Formula  Space group  Functional  net magnetization [μB/atom]
SrCo2AsP  I4mm  r²SCAN  0.2
MnRh4Zn3  Pmmm  r²SCAN  0.5
Rb2LiTiSb2  Ibam  r2SCAN+rVV10  0.0
Fe5Rh6Zn  Immm  r²SCAN  1.9
Hf2VPtN  P4/mmm  r²SCAN  0.0
MgMnV(PO4)2F2  P1  r2SCAN+U  0.0
BaCr2As2  I4/mmm  r²SCAN  0.0
Ag3IrF6  P21/c  r²SCAN  0.0